{"formula": "an O vacancy with added H near the interface of Al2O3 on As-terminated In0.5Ga0.5As(001)", "case": "2.8 Å into the amorphous Al2O3 from interface 1, the upper As-terminated (001) face of In0.5Ga0.5As against Al2O3", "xc": "TASK", "remark": "one site in one model; includes a wider rearrangement of the stack; the same calculation in HSE06 missed its lab check", "+1/-1 trap level above the In0.5Ga0.5As valence band edge [eV]": 0.65}